Calculated properties

Ir(111) with a quarter monolayer of O adsorbed at fcc hollows in a (2×2) pattern, surface Ir atom (bonded to 9 Ir, and to C of the adsorbate; 1.0 Å below the adsorbate-free surface's top heavy atom) beside intact adsorbed Mo(CO)6, θ = 0.98 nm⁻²
functional: r²SCAN+rVV10
remark: partly dissociated, with a bond stretched by over 18%; at best metastable, as a reacted form is lower; a bond of the surface opens
length of the shortest iridium–iridium bond: 2.72 Å
Ir-Ir bond length (max): 2.89 Å
Ir–C(ads) bond length: 1.80 Å